{"formula": "InAs", "case": "thin film exposing the (101̄0) face, roughly 8 Å in thickness, outermost As sites occupied by Sb", "xc": "HSE06@PBE", "calculated direct band gap [eV]": 0.737}